formula & symmetry & theory & remark & result \\
\hline
cubic LiCo2Ge & Fm-3m, cubic & DFT (r2SCAN) & - & bulk modulus 131 GPa \\
trigonal Ba2GaTaO6 & P-3m1, trigonal & DFT (r2SCAN) & - & magnetization M 0.00 Bohr magnetons per atom \\
monoclinic Mg3Cu2 (10-1) & C2/m, monoclinic & DFT (LDA) & - & E_vac − EF 3.44 eV \\
C15 LaOs2 & - & r2SCAN+rVV10 & - & volumetric mass density 15.14 g/cm³; E_coh 7.15 eV/atom; density of states at the Fermi level 1.058 per eV per atom \\
monoclinic Eu2Te4O11 (001) & C2/c, monoclinic & DFT (r2SCAN) & may be polar & surface formation energy 0.61 J/m2 \\
cubic Pb3BiTe4 & Pm-3m, cubic & r2SCAN+rVV10 & the magnetic order is undecided & magnetization M 0.00 Bohr magnetons per atom \\
tetragonal CaHfN2 & P4/nmm, tetragonal & DFT (r2SCAN) & - & calculated minimum direct band gap 2.22 eV \\
HfV2Ga4 & I4/mmm & DFT (r2SCAN) & - & site magnetic moment (max.) 1.38 μ_B; saturation magnetization 0.00 T; absolute value of the spin polarization at EF 0.00 %; min(E_non-FM) − EFM -95 meV per magnetic atom \\